Crystal; Symmetry; Method; Result
VO; Pmmn, orthorhombic; HSE06, on the structure from r2SCAN+U, of the electrons alone, at long wavelengths; "refractive index from the HSE06 hybrid functional 2.349; HSE06-calculated refractive-index anisotropy Δn 0.113"
CdHgSeS; R3m, rhombohedral; DFT-r2SCAN; cell volume per atom 27 Å3/atom
Ba₃NaO₂; P2₁/m, monoclinic; DFT-r2SCAN; calculated energy band gap 0.0 eV
HfSeI; P4₂/mmc, tetragonal; DFT-r2SCAN; "width of the photon-energy range with indefinite permittivity 1.09 eV; chroma 6; L* colour parameter 60; a* (redness/greenness) -2; b* (yellowness/blueness) -6; minimum plasma energy over polarizations 1.10 eV"